With r2SCAN meta-GGA, we obtain for Ba2CuInO3S in P4/nmm (+3% shear strain between [110] and [001]) (remark: doubtful: the cells may differ in a second way, such as a distortion that only some of them made, so their differences needn't come from the stated change) an energy relative to the unstrained structure of 2.215 meV/atom.
Calculations on In2GaAlN4 in Amm2 (+1% uniaxial strain along [100]) with HSE06 hybrid DFT yield a first-shell Ga bond distance (max.) of 1.977 Å and a mean strain normal to the load axis of -0.282 %.
With MACE-MPA-0 (machine-learned potential), we obtain for MnCu4ZnAlGa in P4/mmm (remark: without LO-TO splitting) an ω_max(Γ) of 279 1/cm.
With PET-OMat-S (machine-learned potential), we obtain for Au2CuPbTe4 in No. 121 an E_f of -0.10 eV per atom.
With HSE06 hybrid DFT, we obtain for Ba3BiAs4 in No. 71 (remark: without LO-TO splitting) an ω_max(Γ) of 245 1/cm.
With r2SCAN meta-GGA, we obtain for Ca3ScNSb2 in No. 71 (+0.5% uniaxial strain along [010]) an atomic volume of 24.5 Å3/atom.
With r2SCAN meta-GGA, we obtain for Al7N2P3As2 in No. 160 a theoretical density of 3.026 g cm⁻³, a ⟨d_NN⟩ of 2.184 Å, a unit-cell edge length a of 3.696 Å, a c-axis length of 63.96 Å and an Al-site bond distance averaged over the first neighbor shell of 2.265 Å.
Calculations on WSe3O12 in No. 5 (+2% uniaxial strain along [001]) with PET-MAD-S 1.6 (machine-learned potential) yield an energy relative to the unstrained structure of 3.042 meV/atom and a uniaxial stress σ (positive in tension) of 5.037 GPa.
Calculations on Pd5PbSb in No. 123 with HSEsol yield a density of electronic states g(E) within roughly 0.2 eV on either side of the Fermi level of 0.289 states/eV per atom.
With HSE06 hybrid DFT, we obtain for LaCoPtSi2 in P4/nmm (on the lattice of LaIrPtSi2) a density of electronic states g(E) within roughly 0.2 eV on either side of the Fermi level of 0.392 states/eV per atom, a spin polarization ratio near the Fermi energy of -1.85 % and a max. atomic spin moment m_s of 1.086 Bohr magnetons.
Calculations on NiPd8In5 in No. 38 (on the lattice of NiAg8In5) with r2SCAN meta-GGA yield a ⟨d_NN⟩ of 2.823 Å and a Pd-site bond length averaged over the 12 nearest neighbours of 2.963 Å.
Calculations on BaAg2SbSi in I4mm with HSE06 hybrid DFT (remark: doubtful: it includes the strain energy of another functional's geometry) yield an E_f of -0.42 eV per atom.
Calculations on La2Ti2HfZrPt4 in No. 21 with HSE06 hybrid DFT yield an atomic volume of 22.0 Å3/atom.
Calculations on InMnVF6 in No. 149 (-3.6% uniaxial strain along [11-20], other dimensions held) with r2SCAN meta-GGA (remark: doubtful: the cells may be in different spin or electronic states, so their differences needn't come from the stated change) yield an energy relative to the unstrained structure of -15.02 meV/atom.
Calculations on RuInS4 in P21/c with DFT (PBEsol) yield an E_f of -0.38 eV per atom.
With PET-OMat-S (machine-learned potential), we obtain for MgCr3VTe8 in No. 160 an atomic volume of 27.4 Å3/atom.
Calculations on In3Ga5As8 in R3m (at 2 GPa) with r2SCAN meta-GGA yield a (V − V_0)/V_0 of -2.881 %.
With PET-OMat-S (machine-learned potential), we obtain for SnGe in F-43m a H_V (empirical estimate) of 4.076 GPa, a longitudinal wave velocity of the polycrystalline aggregate of 3.870 km s⁻¹, a transverse elastic wave velocity in the polycrystal of 2.258 km s⁻¹ and a θ_D from elastic constants of 240.0 K.
With DFT (PBEsol), we obtain for RuNi3Cu3Al in No. 160 a theoretical energy band gap of 0.00 eV.
With MACE-MPA-0 (machine-learned potential), we obtain for Sr2HfPtO6 in C2/m (at 20 GPa) an atomic volume of 12.0 Å3/atom.
With r2SCAN meta-GGA, we obtain for Ti4Mn3Fe in P4/mmm a unit-cell edge length a of 2.955 Å, a c-axis length of 11.85 Å, a theoretical density of 6.614 g cm⁻³ and a ⟨d_NN⟩ of 2.560 Å.
With MACE-MPA-0 (machine-learned potential), we obtain for Ni5Au2Sb in No. 139 an elastic stiffness constant C44 of 70.58 GPa, a ν (Hill average) of 0.353, a longitudinal wave velocity of the polycrystalline aggregate of 4.314 km s⁻¹, a transverse elastic wave velocity in the polycrystal of 2.054 km s⁻¹ and a θ_D from elastic constants of 286.9 K.
With r²SCAN+D3(BJ), we obtain for P2TeSe8 in No. 12 (remark: doubtful: it relaxed to a cell whose proportions differ from the given one's by over 8%) an atomic volume of 29.3 Å3/atom.
With LAK, we obtain for Sc2SiSe in R-3m (remark: doubtful: it includes the strain energy of another functional's geometry) an E_f of -1.20 eV per atom.